DFT results

Heusler ScAu2Al by r2SCAN meta-GGA (remark: with spin-orbit coupling) => E_compound − E_competing phases 41 meV per atom